Relaxed structures from a DFT study of Hf on Al's site near the interface of amorphous HfO2 on amorphous Al2O3

They can include metastable forms and reference structures, such as a clean host or a free molecule. Learned potentials proposed many of the starting structures, and made any amorphous part.

A periodic cell (Al51Hf41O158, charge -1), relaxed in HSE06:
250
Lattice="11 0 0 0 11 0 0 0 23.3476" pbc="T T T"
Al 3.316 7.175 0.006
O 0.773 4.531 0.152
Hf 0.048 6.562 0.253
Hf 1.195 9.522 0.33
Hf 4.698 2.292 0.443
O 2.416 0.184 0.515
O 9.688 3.072 0.504
O 3.764 5.458 0.501
O 7.155 7.277 0.591
Hf 8.17 1.851 0.808
Hf 4.512 10.008 0.978
O 1.756 7.623 1.12
O 10.042 8.212 1.137
Hf 8.066 8.96 1.09
O 4.427 7.822 1.322
O 8.609 10.995 1.458
O 7.463 4.956 1.559
O 1.013 1.949 1.682
O 6.321 9.846 1.772
Hf 5.327 5.796 1.861
O 4.394 1.119 1.99
O 5.043 3.737 1.964
O 10.169 5.611 1.986
Hf 0.082 3.771 2.157
O 0.836 9.877 2.313
O 7.021 1.743 2.555
O 3.392 9.912 2.625
Hf 2.354 0.726 2.767
Hf 2.863 7.955 3.029
O 1.623 4.397 3.091
Hf 10.622 8.381 3.138
O 8.433 9.031 3.153
Hf 8.415 5.225 3.303
O 3.859 6.224 3.276
Hf 7.384 10.902 3.383
O 9.551 3.453 3.513
O 6.6 6.422 3.457
O 1.115 7.208 3.613
Hf 5.309 2.611 3.669
O 3.486 1.841 4.122
O 9.38 6.928 4.145
O 7.11 3.909 4.324
O 9.003 0.558 4.44
O 1.294 0.807 4.464
O 4.546 4.209 4.629
Hf 2.634 5.102 4.644
O 6.327 9.682 4.628
Hf 7.43 7.885 4.702
O 3.167 8.457 4.9
O 10.73 9.135 4.97
O 6.514 1.458 5.063
Hf 8.425 2.482 5.06
Hf 10.779 0.07 5.497
O 1.942 3.46 5.614
Hf 5.697 5.503 5.731
O 7.725 6.002 5.775
O 5.744 7.535 5.822
Hf 4.616 9.23 5.93
O 4.183 0.203 5.952
O 1.261 6.024 5.97
Hf 10.449 7.12 6.046
Hf 2.668 1.576 6.142
O 10.027 5 6.119
O 10.28 2.033 6.209
O 8.543 8.539 6.201
O 3.773 5.901 6.397
O 8.078 3.1 6.92
O 1.391 10.974 6.851
O 4.403 2.705 7.02
Hf 0.63 4.056 7.021
Hf 5.667 1.105 7.131
O 0.794 8.182 7.284
O 9.88 10.529 7.36
O 7.75 0.718 7.481
Hf 8.423 5.038 7.495
Hf 2.447 6.987 7.546
O 5.891 10.013 7.534
O 6.273 4.909 7.564
Hf 7.91 9.727 7.606
O 3.607 8.697 7.673
O 9.573 6.852 7.836
O 1.586 2.338 7.87
Hf 9.404 1.729 8.107
O 1.589 5.25 8.31
O 10.082 3.744 8.417
Hf 0.58 9.911 8.381
O 3.845 0.612 8.508
Hf 5.046 3.84 8.805
O 6.034 2.009 8.925
Hf 4.191 9.757 9.344
O 10.743 0.635 9.424
O 8.318 9.076 9.393
O 8.428 5.422 9.534
O 4.324 5.645 9.501
Hf 2.404 1.593 9.58
O 3.253 3.414 9.683
O 2.346 7.257 9.675
O 5.641 8.254 9.669
O 2.081 10.314 9.737
Hf 9.458 7.285 9.836
O 8.83 2.235 9.998
O 0.026 8.626 9.966
Hf 2.346 5.239 10.191
O 5.808 10.658 10.32
O 0.834 3.902 10.548
Hf 9.657 4.079 10.532
O 5.925 3.605 10.674
Hf 6.013 1.559 10.895
O 10.524 6.043 11.029
Hf 4.657 7.072 10.965
Hf 6.953 9.164 11.057
O 3.983 1.371 11.19
O 3.595 8.922 11.232
Hf 9.995 0.873 11.326
O 1.438 1.492 11.444
Hf 1.517 8.976 11.386
O 8.338 7.644 11.452
O 7.92 0.659 11.784
O 5.931 5.843 11.915
O 3.113 6.021 12.001
O 10.282 2.681 12.107
Al 0.993 3.172 12.147
O 8.325 4.377 12.126
O 10.943 10.204 12.111
Al 6.562 4.206 12.194
Al 2.866 1.241 12.602
Al 10.846 6.239 12.758
O 1.113 7.507 12.833
O 6.35 2.425 12.88
Hf 7.189 7.003 12.967
O 0.745 4.749 13.091
O 7.12 9.18 13.115
O 2.117 10.518 13.168
O 2.315 2.877 13.331
Al 8.045 1.424 13.435
Al 2.714 6.681 13.617
O 4.248 0.694 13.692
O 9.726 0.746 13.69
O 9.298 6.228 13.652
Al 0.306 10.739 13.859
Al 8.563 4.593 14.048
O 6.777 4.862 13.973
O 3.446 8.274 14.088
Al 5.54 1.666 14.302
Al 3.523 10.087 14.261
O 8.63 2.854 14.366
O 4.428 6.004 14.496
O 6.934 0.58 14.572
Al 1.532 4.108 14.639
Al 6.844 9.789 14.717
O 0.815 1.254 14.871
Al 10.216 2.161 14.916
O 6.654 7.413 14.985
O 1.982 5.862 15.071
Al 4.802 7.671 15.126
Al 5.484 4.801 15.175
O 10.808 9.714 15.224
O 10.805 3.884 15.323
O 5.145 9.576 15.3
O 5.229 3.013 15.406
O 8.201 9.271 15.737
O 2.99 10.83 15.777
O 8.451 5.284 15.894
Al 2.155 1.381 16.02
O 2.364 3.217 15.974
Al 8.191 7.426 16.026
O 9.645 1.282 16.346
O 9.96 7.177 16.288
Al 9.342 10.493 16.381
Al 10.242 5.258 16.455
Al 0.058 8.534 16.512
Al 2.265 6.305 16.806
O 4.258 7.447 16.785
O 5.883 4.997 16.943
Al 4.342 10.379 16.962
O 5.246 0.852 17.109
Al 5.509 2.516 17.142
O 1.615 7.974 17.15
O 7.252 2.924 17.397
Al 7.657 4.729 17.396
O 0.728 5.554 17.352
Al 8.518 1.728 17.589
O 7.359 7.242 17.598
O 10.376 9.779 17.65
O 8.029 0.056 17.655
O 2.465 1.585 17.733
Al 2.534 3.422 17.761
O 3.192 5.21 17.868
Al 5.611 7.709 17.875
O 9.622 4.426 17.981
O 5.569 9.45 18.023
O 2.992 10.118 18.2
O 4.402 3.218 18.407
Al 4.885 5.047 18.466
Al 2.141 8.704 18.675
Al 6.946 10.271 18.746
O 1.186 3.585 18.945
Al 0.176 5.083 19.032
O 7.658 5.176 19.129
Al 2.688 0.554 19.241
O 9.152 2.106 19.155
O 5.301 6.637 19.209
Al 8.04 7.01 19.33
Al 10.715 10.426 19.259
O 0.872 0.682 19.568
Al 8.856 3.885 19.622
O 9.755 6.918 19.552
O 7.698 8.904 19.56
O 0.704 9.033 19.675
O 1.151 6.3 19.941
O 3.071 7.969 19.947
O 6.714 0.48 20.089
Al 1.019 2.359 20.205
O 2.77 2.036 20.268
O 5.37 4.474 20.255
Al 3.995 3.251 20.373
O 9.465 10.831 20.401
Al 8.28 1.324 20.54
Al 0.048 7.597 20.466
O 3.785 10.69 20.533
O 10.316 4.25 20.566
Al 2.713 6.349 20.777
O 7.863 3.085 20.882
Al 5.731 6.12 20.992
O 7.264 7.02 21.022
O 3.002 4.567 21.102
Al 3.983 8.938 21.144
Al 5.288 0.35 21.247
Al 7.254 8.749 21.252
O 5.083 2.278 21.398
O 5.669 9.415 21.517
Al 6.397 3.516 21.648
O 4.329 6.997 21.715
O 0.508 2.439 21.916
Al 9.542 10.668 22.149
O 0.093 8.115 22.171
O 8.468 1.04 22.307
Al 10.396 3.888 22.371
O 6.402 5.123 22.4
O 1.945 6.363 22.409
O 8.401 9.347 22.443
O 9.45 5.547 22.716
O 3.138 8.995 22.775
Al 2.515 4.585 22.878
O 0.081 10.98 22.882
O 5.16 0.414 23.018
O 2.844 2.825 23.216
Al 1.363 1.578 23.291
O 6.617 2.74 23.29
Al 7.785 5.741 23.331

A periodic cell (Al51Hf41O158, charge -2, net moment 1 μB), relaxed in HSE06:
250
Lattice="11 0 0 0 11 0 0 0 23.3476" pbc="T T T"
O 0.778 4.53 0.139
Hf 0.041 6.564 0.198
Hf 4.706 2.295 0.439
Hf 1.294 9.445 0.418
O 9.716 3.066 0.519
O 3.764 5.451 0.48
O 7.218 7.289 0.539
O 2.479 0.17 0.655
Hf 8.197 1.855 0.835
Hf 4.399 10 1.034
O 1.743 7.476 1.109
O 10.111 8.268 1.132
Hf 8.065 8.973 1.095
O 4.407 7.841 1.308
O 8.635 0.005 1.487
O 7.482 4.942 1.543
O 1.017 1.942 1.713
O 6.322 9.863 1.745
O 5.058 3.777 1.944
Hf 5.235 5.822 1.927
O 10.183 5.662 1.997
O 4.439 1.245 2.056
Hf 0.093 3.779 2.143
O 1.04 9.649 2.469
O 7.071 1.775 2.602
Hf 2.439 0.773 2.845
Hf 2.782 8.136 2.949
O 3.612 10.062 2.91
O 1.642 4.369 3.078
Hf 10.634 8.204 3.143
O 8.416 8.996 3.15
Hf 8.393 5.217 3.272
O 3.794 6.332 3.256
O 6.601 6.438 3.441
Hf 7.356 10.887 3.357
O 9.549 3.458 3.497
Hf 5.304 2.679 3.667
O 1.154 7.076 3.653
O 3.481 1.935 4.175
O 9.341 6.893 4.189
O 7.109 3.93 4.322
O 8.971 0.534 4.45
O 1.281 0.837 4.482
O 4.52 4.322 4.563
Hf 2.541 5.279 4.584
O 6.309 9.701 4.638
Hf 7.388 7.892 4.707
O 3.072 8.437 4.925
O 10.716 9.089 4.942
Hf 8.407 2.473 5.033
O 6.47 1.5 5.088
Hf 10.759 0.041 5.474
O 1.919 3.564 5.613
Hf 5.626 5.538 5.768
O 7.648 6.048 5.842
O 5.668 7.564 5.786
Hf 4.532 9.266 5.867
O 4.119 0.244 5.968
O 1.201 6.075 6.027
Hf 2.623 1.659 6.137
O 9.983 5.029 6.136
Hf 10.389 7.158 6.084
O 10.248 2.019 6.184
O 8.509 8.56 6.205
O 3.714 5.925 6.427
O 1.354 0.009 6.858
O 8.062 3.109 6.903
O 4.368 2.747 7.023
Hf 0.612 4.12 7.02
Hf 5.631 1.131 7.11
O 0.748 8.216 7.313
O 9.845 10.543 7.353
O 7.713 0.732 7.491
Hf 8.376 5.044 7.5
O 5.839 10.037 7.522
O 6.227 4.912 7.594
Hf 2.409 7.025 7.563
Hf 7.858 9.744 7.608
O 3.575 8.724 7.667
O 1.562 2.39 7.866
O 9.519 6.871 7.86
Hf 9.38 1.744 8.078
O 1.543 5.302 8.35
O 10.058 3.75 8.413
Hf 0.551 9.948 8.379
O 3.815 0.647 8.521
Hf 4.997 3.85 8.811
O 6.003 2.033 8.917
Hf 4.182 9.785 9.32
O 10.752 0.676 9.413
O 8.294 9.096 9.394
O 8.408 5.423 9.547
O 4.263 5.673 9.495
Hf 2.363 1.611 9.573
O 3.21 3.434 9.712
O 2.294 7.307 9.736
O 5.631 8.265 9.661
O 2.067 10.321 9.736
Hf 9.443 7.299 9.844
O 8.807 2.232 9.991
O 10.99 8.65 9.962
Hf 2.302 5.261 10.218
O 5.806 10.673 10.301
O 0.808 3.889 10.544
Hf 9.639 4.072 10.517
O 5.888 3.618 10.678
Hf 5.997 1.571 10.882
O 10.529 6.05 11.021
Hf 4.643 7.09 10.959
Hf 6.938 9.179 11.054
O 3.972 1.378 11.188
O 3.605 8.946 11.229
Hf 9.992 0.866 11.316
Hf 1.522 8.949 11.347
O 1.422 1.488 11.449
O 8.327 7.659 11.457
O 7.916 0.647 11.777
O 5.92 5.853 11.908
O 3.114 6.031 12.014
O 10.262 2.673 12.104
Al 0.974 3.163 12.144
O 8.311 4.374 12.119
O 10.943 10.199 12.098
Al 6.548 4.213 12.188
Al 2.859 1.234 12.597
Al 10.844 6.238 12.753
O 1.111 7.505 12.838
O 6.349 2.423 12.872
Hf 7.175 7.01 12.961
O 0.742 4.745 13.079
O 7.107 9.183 13.116
O 2.118 10.519 13.166
O 2.305 2.872 13.326
Al 8.045 1.423 13.422
O 9.296 6.222 13.643
Al 2.709 6.688 13.623
O 4.248 0.694 13.689
O 9.724 0.738 13.686
Al 0.309 10.727 13.845
Al 8.557 4.588 14.031
O 6.771 4.865 13.964
O 3.45 8.273 14.095
Al 5.542 1.663 14.299
Al 3.522 10.086 14.253
O 8.629 2.85 14.359
O 4.429 6.006 14.512
O 6.939 0.581 14.566
Al 1.535 4.092 14.628
Al 6.853 9.793 14.718
O 0.814 1.241 14.868
Al 10.214 2.148 14.909
O 6.662 7.407 14.986
O 1.98 5.847 15.062
Al 4.81 7.673 15.134
Al 5.493 4.804 15.178
O 10.814 9.705 15.217
O 10.809 3.868 15.307
O 5.156 9.574 15.299
O 5.237 3.018 15.395
O 8.211 9.266 15.731
O 2.993 10.814 15.772
O 8.454 5.272 15.886
Al 2.159 1.363 16.015
O 2.366 3.202 15.968
Al 8.2 7.417 16.021
O 9.645 1.272 16.342
O 9.97 7.164 16.275
Al 10.24 5.233 16.442
Al 9.353 10.483 16.384
Al 0.067 8.522 16.503
Al 2.248 6.274 16.799
O 4.288 7.467 16.796
O 5.904 4.984 16.941
Al 4.365 10.364 16.952
O 5.25 0.849 17.058
Al 5.519 2.508 17.127
O 1.626 7.951 17.128
O 0.723 5.524 17.339
O 7.26 2.901 17.399
Al 7.679 4.701 17.395
Al 8.531 1.712 17.602
O 7.383 7.241 17.6
O 10.392 9.769 17.647
O 8.045 0.039 17.665
O 2.48 1.566 17.724
Al 2.547 3.4 17.757
O 3.206 5.198 17.845
Al 5.639 7.713 17.884
O 9.62 4.378 17.956
O 5.607 9.456 18.037
O 3.015 10.1 18.182
O 4.41 3.204 18.387
Al 4.899 5.036 18.456
Al 2.175 8.678 18.65
Al 6.99 10.249 18.782
O 1.198 3.564 18.938
Al 0.183 5.066 19.026
O 7.683 5.156 19.127
Al 2.716 0.533 19.234
O 9.178 2.076 19.163
O 5.331 6.619 19.199
Al 8.074 6.99 19.326
Al 10.75 10.404 19.264
O 9.799 6.855 19.497
O 0.905 0.661 19.565
Al 8.875 3.859 19.622
O 7.77 8.887 19.573
O 0.736 9.001 19.647
O 1.195 6.28 19.892
O 3.118 7.942 19.905
O 6.765 0.459 20.122
Al 1.047 2.34 20.212
O 5.392 4.452 20.227
O 2.798 2.02 20.254
Al 4.025 3.23 20.364
Al 0.077 7.56 20.426
O 9.533 10.815 20.436
O 3.818 10.674 20.508
Al 8.335 1.294 20.573
O 10.338 4.236 20.553
Al 2.748 6.329 20.749
O 7.899 3.059 20.89
Al 5.762 6.098 20.978
O 7.295 7.006 21.008
O 3.027 4.543 21.085
Al 4.015 8.914 21.118
Al 5.308 0.319 21.268
Al 7.303 8.736 21.27
O 5.115 2.256 21.381
O 5.706 9.4 21.477
Al 6.426 3.485 21.643
O 4.356 6.972 21.694
O 0.525 2.42 21.92
O 0.047 8.058 22.118
Al 9.641 10.659 22.193
O 8.562 1.04 22.337
Al 10.408 3.865 22.368
O 6.424 5.094 22.37
O 1.956 6.344 22.356
O 8.441 9.371 22.452
O 9.442 5.495 22.705
O 3.116 8.958 22.696
Al 2.517 4.57 22.86
O 0.189 10.982 22.944
O 5.092 0.394 23.031
O 2.844 2.805 23.212
Al 1.357 1.524 23.332
O 6.638 2.701 23.285
Al 7.784 5.722 23.323
Al 3.312 7.158 23.33

A periodic cell (Al103Hf81O316, charge +1), relaxed in HSE06:
500
Lattice="11 11 0 -11 11 0 0 0 23.3476" pbc="T T T"
Al 3.298 7.17 0.018
Al 3.311 18.169 0.012
O 0.758 4.521 0.143
Hf 0.05 6.556 0.225
O 0.76 15.531 0.159
Hf 0.043 17.563 0.244
Hf 1.201 20.509 0.334
Hf 1.182 9.508 0.356
Hf -6.301 13.285 0.419
Hf 4.703 13.325 0.444
O -1.32 3.074 0.509
O 3.753 5.464 0.53
O -8.584 11.181 0.532
O 2.412 11.177 0.545
O -1.32 14.079 0.518
O 3.756 16.464 0.524
O -3.843 7.288 0.581
O 7.12 7.271 0.618
Hf -2.824 12.842 0.798
Hf 8.176 12.841 0.81
Hf -6.47 9.996 0.978
Hf 4.519 10.003 0.956
O -0.91 8.255 1.142
Hf 8.067 8.947 1.103
Hf -2.905 8.957 1.087
O 1.742 7.605 1.161
O 1.749 18.612 1.153
O -0.955 19.216 1.167
O -6.573 7.831 1.324
O 4.416 7.832 1.326
O -2.4 10.988 1.472
O 8.588 10.982 1.492
O -3.531 5.005 1.58
O -3.538 15.991 1.576
O 0.993 1.947 1.678
O 1.002 12.946 1.69
Hf 5.342 5.815 1.845
O -4.668 9.826 1.798
O 6.311 9.835 1.809
Hf -5.652 5.821 1.851
O -5.939 14.748 1.935
O -0.811 5.658 2.008
O -6.585 12.142 1.994
O 4.397 12.177 2.009
O 5.067 14.769 1.962
O -0.817 16.641 2.017
Hf 0.069 3.781 2.135
Hf 0.086 14.777 2.152
O 0.904 9.844 2.371
O 0.883 20.841 2.351
O -7.566 9.934 2.642
O 3.452 9.942 2.638
O -3.929 12.762 2.607
O 7.058 12.764 2.616
Hf -8.658 11.719 2.744
Hf 2.365 11.727 2.758
O 1.64 4.407 3.033
Hf 2.89 18.996 3.045
Hf 2.906 8.006 3.058
Hf -0.319 8.303 3.144
O 1.637 15.41 3.07
O -2.543 9.024 3.161
O 8.433 9.025 3.181
Hf -0.336 19.325 3.158
Hf -2.575 5.263 3.322
O 3.914 6.285 3.326
Hf -2.568 16.259 3.304
O 3.895 17.277 3.305
Hf -3.608 10.887 3.364
Hf 7.379 10.896 3.375
O -1.463 3.488 3.521
O -4.405 6.463 3.489
O -1.456 14.485 3.525
O -4.395 17.455 3.508
Hf -5.719 13.62 3.635
O 1.206 7.165 3.704
Hf 5.292 13.64 3.665
O 1.181 18.176 3.686
O -7.533 12.821 4.112
O 3.489 12.827 4.149
O -1.572 6.95 4.184
O -1.588 17.949 4.2
O -3.917 3.96 4.331
O -3.91 14.962 4.33
O -9.753 11.829 4.433
O 1.271 11.861 4.449
O -2.018 11.556 4.464
O 8.965 11.558 4.48
Hf 2.587 5.152 4.585
O -6.497 15.221 4.568
O 4.505 15.239 4.608
Hf 2.604 16.178 4.61
Hf -3.529 7.921 4.726
Hf 7.466 7.926 4.747
O -4.631 9.734 4.719
O 6.389 9.744 4.767
O -7.788 8.494 4.938
O 3.234 8.534 4.941
O -0.216 9.136 4.969
Hf -2.602 13.495 5.02
Hf 8.388 13.506 5.042
O -0.252 20.132 4.994
O -4.538 12.533 5.107
O 6.458 12.548 5.138
Hf -0.222 11.088 5.469
Hf 10.754 11.09 5.479
O 1.88 3.506 5.558
Hf -5.285 5.55 5.638
O 1.914 14.53 5.586
Hf -5.297 16.548 5.582
O -3.251 6.029 5.736
O -3.263 17.034 5.77
O -5.222 7.575 5.868
O 5.75 7.57 5.857
Hf -6.371 9.247 6.003
Hf 4.641 9.273 6.03
O -6.852 11.214 6.037
O -0.947 5.08 6.138
O 1.326 6.039 6.05
Hf -0.474 7.177 6.093
O 4.178 11.256 6.088
Hf -8.385 12.613 6.068
Hf 2.629 12.629 6.09
O 1.298 17.062 6.054
Hf -0.526 18.168 6.123
O -0.724 2.059 6.185
O -2.407 8.593 6.213
O -0.718 13.066 6.176
O -0.962 16.086 6.154
O -2.423 19.543 6.285
O 3.806 5.81 6.447
O 3.799 16.895 6.445
O -9.602 11.004 6.821
O 1.412 11.018 6.824
O -2.902 3.159 6.904
O -6.704 13.738 6.884
O -2.886 14.148 6.891
Hf 0.624 4.112 7.01
O 4.37 13.816 6.997
Hf 0.647 15.141 7.017
Hf -5.353 12.18 7.109
Hf 5.655 12.235 7.177
O 0.914 8.191 7.325
O -1.096 10.613 7.398
O 9.89 10.6 7.42
O 0.853 19.186 7.357
O -4.719 5.01 7.514
Hf -2.577 5.101 7.481
O -3.264 11.791 7.464
O 7.727 11.799 7.501
O -4.761 15.954 7.469
Hf -2.632 16.07 7.454
Hf 2.559 6.918 7.643
Hf -3.076 9.808 7.571
Hf 7.912 9.817 7.606
Hf 2.535 17.962 7.644
O -5.124 10.098 7.655
O 5.874 10.11 7.694
O 1.591 2.416 7.826
O -7.323 8.698 7.824
O 3.696 8.675 7.845
O 1.59 13.43 7.832
O -1.427 6.92 7.856
O -1.453 17.831 7.95
Hf -1.585 1.784 8.082
Hf -1.579 12.765 8.054
O -0.95 3.781 8.418
O 1.45 5.339 8.411
Hf 0.649 9.93 8.353
O -0.942 14.821 8.42
O 1.518 16.334 8.409
Hf 0.66 20.956 8.358
Hf -6.223 14.97 8.472
O -7.184 11.767 8.636
Hf 4.919 15.01 8.631
O 3.871 11.802 8.65
O -5.074 13.281 8.8
O 6.019 13.33 8.934
O 4.032 5.874 9.184
O 4.154 16.878 9.314
O -0.007 0.794 9.377
O -2.601 9.228 9.362
O 8.37 9.215 9.407
Hf -6.714 9.938 9.4
Hf 4.274 9.957 9.407
O -0.018 11.801 9.367
O -2.616 5.467 9.538
Hf -8.804 12.645 9.612
Hf 2.22 12.662 9.602
O -2.835 16.387 9.587
O 3.159 3.505 9.684
O 2.119 10.355 9.722
O 3.223 14.5 9.665
O -8.875 10.329 9.757
Hf -1.565 7.315 9.861
O 2.25 7.305 9.939
O 0 8.673 9.919
O 2.275 18.31 9.93
Hf -1.487 18.41 9.875
O -2.131 2.143 10.009
O -5.194 8.464 9.986
O 5.744 8.464 10.004
O -2.11 13.181 9.98
O 0.009 19.695 9.951
Hf 2.134 5.2 10.287
Hf 2.266 16.232 10.28
O 5.862 10.927 10.437
O -5.135 10.966 10.392
O -5.311 14.977 10.448
O 0.762 3.749 10.55
Hf -1.427 4.029 10.521
O 0.87 14.752 10.535
Hf -1.266 14.996 10.474
Hf 4.376 7.156 10.729
Hf -5.405 12.922 10.822
O 5.639 14.962 10.796
Hf -6.437 7.151 10.859
Hf 5.617 12.88 10.891
Al -4.039 16.023 10.867
O -0.45 6.024 10.99
Hf -3.756 9.597 11.048
O -0.468 17.009 10.963
Hf 7.195 9.548 11.107
O -7.322 8.974 11.228
O 3.593 8.99 11.225
O -7.273 12.502 11.239
O 3.725 12.488 11.237
Hf -0.824 0.831 11.313
Hf -0.798 11.839 11.297
Hf 1.495 8.899 11.356
Hf 1.578 19.931 11.386
O -2.611 7.868 11.485
O -2.617 18.795 11.514
O 1.28 1.434 11.591
O 6.106 6.373 11.629
O 1.298 12.43 11.575
O -2.74 11.263 11.733
O 8.24 11.192 11.795
O -2.754 15.443 11.906
O -2.753 4.413 12.043
O 3.207 5.974 11.987
O -4.837 6.493 12.011
O 3.272 16.937 12.002
O -0.84 2.688 12.124
Al -4.478 4.751 12.054
O -0.024 10.121 12.11
O -0.788 13.749 12.085
O -0.009 21.105 12.115
Al 0.862 3.16 12.232
Al 0.95 14.139 12.216
Al -8.25 12.223 12.727
Al 2.764 12.187 12.723
O 6.479 13.03 12.716
O -4.554 13.054 12.655
Al -0.122 17.212 12.719
Al -0.249 6.254 12.755
O 1.107 7.447 12.814
O 1.172 18.428 12.786
Al -3.494 7.32 12.967
O 6.709 8.986 13.025
O -4.149 9.086 12.981
O 0.789 15.746 13.042
O 0.662 4.771 13.086
Hf -3.645 17.961 13.09
O -8.851 10.427 13.163
O 2.247 2.915 13.339
O 2.095 10.502 13.254
Al -2.921 12.293 13.279
Al 8.108 12.271 13.356
O 2.26 13.84 13.396
O -1.922 6.308 13.538
Al 2.754 6.631 13.616
O 4.262 11.612 13.632
O -1.172 11.774 13.629
O -1.715 17.125 13.553
Al 2.796 17.578 13.626
O -6.796 11.685 13.712
O 9.822 11.717 13.677
Al -2.543 15.442 13.742
O -4.423 4.575 13.841
Al -10.652 10.669 13.867
Al 0.32 10.697 13.889
O -4.155 16.083 13.931
Al -2.632 4.515 13.963
O -7.437 8.176 13.977
O 3.442 8.254 14.074
Al -7.43 10.001 14.249
Al 5.632 12.5 14.211
Al -5.382 12.571 14.202
O -2.415 13.788 14.233
O -2.383 2.777 14.297
Al 3.53 10.062 14.302
O 4.46 6.012 14.431
O 7.003 11.388 14.528
O -3.985 11.467 14.485
O 4.383 16.86 14.508
Al -4.175 9.711 14.645
Al 1.55 4.069 14.67
O -4.231 7.302 14.725
Al 6.799 9.608 14.734
Al 1.508 15.087 14.681
O 0.876 1.199 14.848
Al -0.777 2.11 14.898
O 0.807 12.218 14.943
Al -0.814 13.129 14.901
Al -6.086 7.536 15.023
O 6.668 7.487 15.008
O 2.02 5.808 15.063
Al 4.772 7.643 15.143
Al 5.398 15.592 15.128
Al -5.462 15.787 15.056
O 1.949 16.84 15.059
O -0.216 9.656 15.21
O -5.647 14.005 15.225
O -0.159 20.652 15.213
O -0.157 3.804 15.319
O -5.83 9.501 15.255
O -0.226 14.851 15.288
O 5.109 9.536 15.362
O 5.23 13.778 15.393
O -2.797 9.19 15.622
O 8.255 9.187 15.664
O -2.575 5.185 15.782
O -8.03 10.704 15.763
O 3.056 10.885 15.801
Al -2.801 7.312 15.89
O 2.424 3.152 15.969
Al -8.801 12.3 16.023
O 2.368 14.223 16.005
O -2.574 16.367 15.973
Al 2.152 12.386 16.063
Al -2.782 18.347 16.114
O -1.034 7.084 16.188
Al -1.709 10.431 16.35
O -1.435 12.232 16.289
O 9.654 12.219 16.321
O -0.995 18.151 16.283
Al -0.762 5.174 16.413
Al 9.344 10.43 16.364
Al 0.025 8.469 16.5
Al -0.787 16.226 16.461
Al 0.099 19.502 16.516
O -6.626 7.394 16.693
Al 2.268 6.264 16.815
O 4.211 7.354 16.782
Al 2.252 17.255 16.801
Al -6.645 10.348 16.925
O -5.801 11.871 16.874
O -5.163 15.937 16.888
O 5.867 15.871 16.87
Al 4.32 10.36 17.033
Al -5.504 13.533 17.01
O 1.588 7.93 17.148
Al 5.516 13.417 17.174
O 1.656 18.931 17.152
Al -3.347 4.636 17.318
O 0.71 5.508 17.327
O -3.761 13.9 17.347
O 0.731 16.493 17.34
O 5.317 11.746 17.39
O 7.26 13.84 17.362
Al -3.392 15.706 17.388
O -3.627 7.199 17.49
O -0.669 9.727 17.627
O -3.008 10.996 17.621
O 8.025 10.977 17.63
Al -2.53 12.677 17.562
Al 8.526 12.652 17.572
O -3.695 18.246 17.631
O -0.607 20.743 17.639
O -8.544 12.523 17.737
Al 2.533 3.359 17.764
Al -5.349 7.71 17.828
O 2.494 12.581 17.763
Al 2.561 14.417 17.79
O -1.416 4.364 17.917
O 3.159 5.154 17.892
Al 5.551 7.649 17.894
O 3.21 16.212 17.882
O -5.418 9.456 17.996
O -1.35 15.385 18.001
O 5.488 9.368 18.062
O -7.972 10.086 18.208
O 2.928 10.095 18.206
Al 4.86 4.982 18.441
O -6.586 14.162 18.362
O 4.411 14.203 18.412
Al 4.924 16.031 18.436
Al 2.101 8.667 18.679
Al 6.847 10.29 18.712
Al 2.158 19.68 18.676
Al -4.038 10.219 18.762
O 1.161 3.543 18.928
Al 0.16 5.055 19.011
O 1.217 14.56 18.974
Al 0.185 16.026 19.025
O -1.863 2.054 19.143
O -3.377 5.117 19.052
O -1.892 13.068 19.124
O -3.353 16.158 19.115
O -5.639 6.632 19.171
O 5.248 6.566 19.213
Al -0.301 10.403 19.229
Al -2.984 6.941 19.27
Al -8.314 11.512 19.251
Al 2.685 11.532 19.26
Al -3.004 18.022 19.349
Al -0.288 21.391 19.254
O -1.258 6.842 19.49
O -3.315 8.826 19.54
Al -2.169 3.839 19.58
O 7.608 8.92 19.57
O -10.129 11.642 19.582
O 0.859 11.659 19.568
Al -2.152 14.86 19.604
O -1.298 17.97 19.578
O 0.657 8.996 19.66
O 0.719 20.009 19.672
O 1.137 6.265 19.936
O -7.924 7.926 19.943
O 3.045 7.957 19.956
O 1.113 17.271 19.95
O -4.288 11.444 20.084
O 6.698 11.46 20.116
Al 1.009 2.324 20.194
Al 1.025 13.329 20.224
O -8.234 13.015 20.258
O 2.773 13.007 20.304
O -5.63 15.421 20.255
O 5.361 15.473 20.255
Al 0.008 7.551 20.436
O -1.555 10.8 20.376
O 9.466 10.793 20.406
Al -7.01 14.223 20.385
Al 3.99 14.243 20.379
O -0.718 4.228 20.536
O 3.788 10.666 20.538
Al -2.728 12.303 20.532
Al 8.272 12.288 20.542
Al 0.029 18.59 20.465
O -7.217 10.658 20.552
O -0.697 15.221 20.567
Al 2.698 6.332 20.775
Al 2.687 17.324 20.774
O -3.134 14.063 20.883
O 7.854 14.059 20.87
Al -5.276 6.107 20.986
Al 5.698 6.089 20.99
O -3.711 6.955 21.015
O -3.782 18.016 21.037
O 3.005 4.553 21.118
Al -7.012 8.9 21.145
O 2.992 15.554 21.12
Al -3.736 8.687 21.248
Al 3.965 8.921 21.156
Al 7.214 8.756 21.262
Al -5.706 11.31 21.25
Al 5.277 11.346 21.267
O -5.923 13.248 21.418
O 5.075 13.286 21.426
O -5.318 9.376 21.512
O 5.635 9.409 21.612
Al -4.604 14.496 21.638
Al 6.4 14.51 21.648
O -6.672 6.984 21.718
O 4.31 6.986 21.723
O 0.495 2.427 21.908
O 0.501 13.422 21.932
O 0.055 8.07 22.146
Al -1.45 10.64 22.121
Al 9.546 10.638 22.148
O 0.091 19.119 22.182
Al -0.621 3.874 22.346
O -2.515 12.02 22.304
O 8.482 12.021 22.318
O -4.623 5.111 22.421
O 1.937 6.354 22.419
O -2.595 9.323 22.434
Al -0.614 14.876 22.367
O -4.618 16.102 22.408
O 1.938 17.362 22.418
O 8.386 9.329 22.461
O -1.556 5.531 22.719
O -1.56 16.549 22.729
O -7.868 8.983 22.783
O 3.1 8.985 22.788
Al 2.512 4.578 22.89
O 0.077 10.948 22.885
O -10.924 10.967 22.907
Al 2.51 15.585 22.893
O -5.818 11.391 23.026
O 5.159 11.439 23.043
O -8.165 13.816 23.223
O 2.833 13.827 23.24
Al 1.349 1.571 23.287
Al -3.223 5.744 23.316
Al 1.37 12.578 23.3
O -4.373 13.727 23.293
O 6.637 13.741 23.304
Al -3.234 16.749 23.317
